Calculated properties

## HCOOH on F-precovered Ir(111) (11.6 F/nm²), supercell area of 1.03 nm²
r²SCAN+rVV10//rev-vdW-DF2 results
remark: the same calculation in rev-vdW-DF2 missed its lab check on clean surfaces
adsorption energy (negative values indicate binding): -2.06 eV
change in adsorption energy relative to the clean surface (positive = weaker binding): -1.09 eV

## SiH4 adsorbed on TiN(111), with a full layer of F in the places of the next N, coverage 1.08 per nm², intact
vdW-DF2 results
remark: not checked against measurements; an idealized termination
E_ads (negative for stable adsorption): -0.19 eV

## H2S/Si(110):H, with each top-layer Si bonded to a single H, molecular adsorption, coverage 0.80 nm⁻²
rev-vdW-DF2//r²SCAN+rVV10 results
remark: not checked against measurements
E_ads (negative for stable adsorption): -0.15 eV

## CH2CO on the Si-terminated (111) surface of CoSi2
r²SCAN+rVV10//rev-vdW-DF2 results
remark: the same calculation in rev-vdW-DF2 missed its lab check
adsorption energy (negative values indicate binding): -2.03 eV
formation energy relative to CH4(g), H2O(g) and H2(g): 2.26 eV

## octafluorocyclobutane adsorbed on fluorinated monoclinic HfO2(001), with 7.6 bridging F per nm², molecular adsorption, coverage 0.95 nm⁻²
HSE06-D3//r²SCAN+rVV10 results
remark: not checked against measurements; one of several forms of this termination; the surface is metastable, as it has a lower form
E_ads (negative for stable adsorption): -0.47 eV

## HBr adsorbed on α-cristobalite SiO2(101) with 2.4 OSiMe3 and 2.4 OH per nm², coverage 0.61 per nm², intact
RPA@PBEsol//r²SCAN+rVV10 results
remark: not checked against measurements; one of several forms of this termination
E_ads (negative for stable adsorption): -0.28 eV

## CO on clean Ge(100)-p(2×2) with buckled dimers, molecular adsorption, coverage 0.78 nm⁻²
ωB97M-V//r²SCAN+rVV10 results
remark: the same calculation in r2SCAN+rVV10 missed its lab check
E_ads (negative for stable adsorption): -0.47 eV

## hydroxylated bixbyite Y2O3(111) (3.1 bridging OH per nm²) with adsorbed WF6, molecular adsorption, coverage 0.52 nm⁻²
RPBE-D3//r²SCAN+rVV10 results
remark: not checked against measurements; a bond of the surface opens
E_ads (negative for stable adsorption): -2.43 eV

## SiH2Cl2 on CsCl-type RuSi(110) terminated by both Ru and Si
RPBE//rev-vdW-DF2 results
remark: the same calculation in rev-vdW-DF2 missed its lab check; some starts fell apart, so it may be short-lived
adsorption energy (negative values indicate binding): -0.79 eV
formation energy relative to HCl(g), SiH4(g) and H2(g): -2.21 eV

## Si-terminated IrSi(011) slab (axes b < a < c) carrying adsorbed CH3CHCH2
RPBE//rev-vdW-DF2 results
remark: the same calculation in rev-vdW-DF2 missed its lab check
adsorption energy (negative values indicate binding): -0.24 eV
formation energy w.r.t. CH4(g) + H2(g): 2.80 eV

## SiF3I on the Si-terminated (10-12) surface of NbSi2
r²SCAN+rVV10//rev-vdW-DF2 results
remark: the same calculation in rev-vdW-DF2 missed its lab check
adsorption energy (negative values indicate binding): -0.36 eV
energy of formation from HF(g), SiH4(g), HI(g) and H2(g): -5.10 eV

## AlH2(Me-amd) adsorbed on Al-terminated θ-CuAl2(001), Me-amd: N,N'-dimethylacetamidinate
RPBE//rev-vdW-DF2 results
remark: the same calculation in rev-vdW-DF2 missed its lab check
adsorption energy (negative values indicate binding): -0.65 eV
formation energy ΔEf with respect to solid aluminum and gaseous CH4, NH3 and H2: 4.33 eV